Computed values

At the r²SCAN + spin-orbit coupling level, Mg<sub>2</sub>Ni<sub>3</sub>P (R-3m) (remark: not checked against measurements) shows a Fermi surface area summed over both spins of 29.2 Å⁻², a mean Fermi velocity of 5.32 ×10⁵ m/s and a density of states at the Fermi level of 0.518 states/(eV atom).